Computed values

| Compound | Space group | Case | Functional | Result |
|---|---|---|---|---|
| HfZr2Ti4N7 | R3m | O at the N position (site 4 of 7), 14.3% O | WC | density of states within about 0.4 eV of the Fermi level 0.415 states/eV per atom |
| Nb2VPt | P42/mmc | - | r²SCAN | density of states within about 0.4 eV of the Fermi level 0.909 states/eV per atom; spin polarisation near the Fermi level 11.27 %; largest spin moment on one atom 0.836 μB |
| Hf3Ta2S5Se5 | P3m1 | neutral Ta vacancy (site 1 of 2), 45-atom cell | rVV10 | density of states within about 0.4 eV of the Fermi level 0.269 states/eV per atom |
| Ti5Hf2C2N5 | P-1 | S at the N position (next to 6 Ti), 1 in 10 | GGA-PBEsol | density of states within about 0.4 eV of the Fermi level 0.342 states/eV per atom |
| 1T-PdTe2 | - | Fe at the Pd position, 1 in 9 | r²SCAN+rVV10 | density of states within about 0.4 eV of the Fermi level 0.428 states/eV per atom |
| TiRuIrSn | I-4m2 | neutral Ru-on-Ti antisite, 32-atom cell | HSE | density of states within about 0.4 eV of the Fermi level 0.212 states/eV per atom |
| InGa2S4 | Pm | - | BEEF-vdW | density of states within about 0.4 eV of the Fermi level 0.192 states/eV per atom; energy of mixing from In3S4 and Ga3S4 in the R-3m structure 0.971 meV/atom |
| Y2Pd5Cu5 | Pmmm | Sr at the Y position (18-fold site), 1 in 4 | GGA-PBEsol | density of states within about 0.4 eV of the Fermi level 0.328 states/eV per atom |
| Ir5Ge7 | I4mm | Fe substituting for Ir (5-fold site), 1 in 15 | DFT-LDA | density of states within about 0.4 eV of the Fermi level 0.419 states/eV per atom |
| V12Pt3As | Pmmm | neutral vanadium vacancy (site 4 of 5), 32-atom cell | HISS | density of states within about 0.4 eV of the Fermi level 0.548 states/eV per atom |
| WAl5 | P6322 | La at the W position, 1 in 8 | DFT-LDA | density of states within about 0.4 eV of the Fermi level 0.310 states/eV per atom |
| RhPt3Al4 | R3 | Pb substituting for Al (next to 6 Al, 5 Pt and 2 Rh), 1 in 16 | MS0 | density of states within about 0.4 eV of the Fermi level 0.397 states/eV per atom |